DFT results

- trigonal VMo₅N₃ [P3m1]: r2SCAN formation energy -0.4 eV/atom
- monoclinic Cu₄TiPbS₄Se₂ [Cm]: PET-MAD-S 1.6 (machine-learned potential) formation energy -0.6 eV/atom
- PdNiAuIn [Pmmm]: HSE06 (remark: doubtful: it includes the strain energy of another functional's geometry) formation energy -0.3 eV/atom
- trigonal BaTaRhO₆ [P312]: SCAN+rVV10 formation energy -2.3 eV/atom
- cubic Eu₂Pt [Fm3̄m]: SevenNet-l3i5 (machine-learned potential) formation energy -0.8 eV/atom
- cubic RhPdIn₂ [Pm3̄m]: r2SCAN formation energy -0.5 eV/atom
- orthorhombic CaLaY₂Te₄ [Imma], Imma order with 62% unlike pairs: PET-OMat-S (machine-learned potential) formation energy -1.4 eV/atom
- KLuO2 [P63/mmc]: OFR2 formation energy -2.9 eV/atom
- V4InAlC2 [P-6m2]: LDA formation energy -0.5 eV/atom
- trigonal AlAgMo₂O₈ [P3̄m1]: r2SCAN+rVV10 formation energy -2.1 eV/atom
- Ga7AlTe3Se5 [P3m1]: rev-vdW-DF2 formation energy -0.5 eV/atom
- monoclinic Ni₂CuTe₆ [C2/m]: r2SCAN+D3(BJ) formation energy -0.2 eV/atom